With r2SCAN meta-GGA, we obtain for Sc₄Ta₂C₅ (C2/m) a formation energy of -0.74 eV/atom. With r2SCAN meta-GGA, we obtain for NaSr₂Y₂Os₆Si₆ (Amm2) a formation energy of -0.61 eV/atom. Calculations on Co₃IrGe₃Sb₆Se₃ (R-3) with r2SCAN+rVV10 yield a formation energy of -0.25 eV/atom. With HSEsol, we obtain for CsPb30Se30Br (R-3) a formation energy of -0.61 eV/atom. With r2SCAN meta-GGA, we obtain for RbB4CN3 (P-62m) a formation energy of -1.01 eV/atom. With r2SCAN+rVV10, we obtain for Pb₅Cd₃S₈ (R-3m) a formation energy of -0.67 eV/atom. With r2SCAN+U, we obtain for Sr₈Co₁₅MoO₃₂ (Pm) a formation energy of -1.79 eV/atom. With r2SCAN meta-GGA, we obtain for thallium uranate (Tl₂UO₄) (Cmce) a formation energy of -2.27 eV/atom. With r2SCAN meta-GGA, we obtain for VWC₂ (P6₃/mmc) a formation energy of -0.32 eV/atom. With r2SCAN meta-GGA, we obtain for BaZn(PO₄)F (Cc) a formation energy of -2.79 eV/atom. With r2SCAN meta-GGA, we obtain for K₂LiVO₄ (C2/m) a formation energy of -2.45 eV/atom. With r2SCAN+U, we obtain for Co₃Mn₂O₈ (Imm2) a formation energy of -1.52 eV/atom. With HSEsol, we obtain for Zn₂Al₂Se₅ (C2) a formation energy of -0.94 eV/atom. In the lab, In2Te5 (phase not stated) shows a formation enthalpy of -191.7 kJ/mol. Calculations on diindium pentatelluride (In₂Te₅) (C2/m) with r2SCAN+rVV10 yield a formation energy of -0.30 eV/atom. With r2SCAN meta-GGA, we obtain for In₂WO₆ (P321) a formation energy of -2.05 eV/atom. Calculations on Li₂Cu₂Mg₂PH₄Cl₉ (P1) with r2SCAN meta-GGA yield a formation energy of -1.24 eV/atom. Calculations on Hf₂In₂N (P6₃/mmc) with r2SCAN+rVV10 yield a formation energy of -0.94 eV/atom. With r2SCAN meta-GGA, we obtain for Ni₂Ge₂P (P2₁/m) a formation energy of -0.24 eV/atom. Calculations on Hf₄GaSn₂N₂ (P-6m2) with r2SCAN meta-GGA yield a formation energy of -0.98 eV/atom. With r2SCANh, we obtain for Be₁₅In₂Ge₁₅N₃₂ (P1) a formation energy of -0.69 eV/atom. With r2SCAN meta-GGA, we obtain for In₄Al₂O₉ (Cmcm) a formation energy of -2.31 eV/atom. With r2SCAN+U, we obtain for CsCuMoO₄ (I-4) a formation energy of -1.76 eV/atom. With r2SCAN meta-GGA, we obtain for Fe2Ga (Pnma) a formation energy of -0.11 eV/atom. With vdW-DF-cx, we obtain for Nb2Se (P4/nmm) a formation energy of -0.55 eV/atom. With r2SCAN meta-GGA, we obtain for TiNb₂Si₆ (C222) a formation energy of -0.54 eV/atom. Calculations on TaNb2Re3 (Cmmm) with r2SCAN meta-GGA yield a formation energy of -0.41 eV/atom. Calculations on Ag₅Hg₂In₅(SO₄)₁₂ (P2/m) with HSE06 hybrid DFT yield a formation energy of -1.30 eV/atom. Calculations on Zr3Se2 (I4/mmm) with r2SCAN+rVV10 yield a formation energy of -1.23 eV/atom. Calculations on IrPd₇Sb₈ (P-3m1) with r2SCAN meta-GGA yield a formation energy of -0.40 eV/atom. With DFT (PBEsol), we obtain for ZrTa₂ (I4/mmm) a formation energy of 0.05 eV/atom. Calculations on Sn₅(PO₄)₆ (R3) with r2SCAN meta-GGA yield a formation energy of -2.17 eV/atom. Calculations on Ba4HfTi3O12 (I4mm) with r2SCAN+rVV10 yield a formation energy of -3.54 eV/atom.